Compound, Symmetry, System, Theory, Computed energy band gap [eV], experimental value
hexagonal diamond elemental tin, P63/mmc, -0.5% biaxial strain in the (0001) plane, PBEsol+SOC, 0.00, "unstrained Sn (α): band gap 0.0 eV (300 K, direct)"
monoclinic Li2LaScTe4, P2/m, -, HSE06, 1.52, -
cubic Ti2MoGa, Fm-3m, -, PBEsol+DMFT, 0.00, -
cubic Ge3Pb5, P-43m, -, r2SCAN, 0.00, -
monoclinic ordered In0.5Al0.5Te, Cm, -, DD-RSH-CAM, 1.08, -
orthorhombic CsRbCaBrI3, Imm2, -, HSE06, 4.80, -
monoclinic SrYScTe4, P2/m, +1.6% biaxial strain in the (001) plane, QSGW, 1.75, -
cubic ZnCu3, Fm-3m, -, LDA, 0.00, -
tetragonal AlB4P4Sb, I-4, -, HSE06, 1.74, -
tetragonal AgCu2, I4/mcm, -, HISS, 0.00, -
rhombohedral ordered Sc0.5Al0.5N, R-3m, at 10 GPa, PBE0, 2.56, -
BiGaO3, Cm, at 3 GPa, r²SCAN+D3(BJ)-ATM, 2.55, -
tetragonal Ba4Hf3O10, I4/mmm, -, DD-r²SCANH+SOC, 6.18, -
monoclinic Rb4IrO4, C2/m, on the lattice of Cs4IrO4, HSE06, 2.15, -
monoclinic K4InI3Br2, C2/m, -, SCAN0, 4.33, -
orthorhombic yttrium monoaluminate, Pnma, -, WC, 5.57, -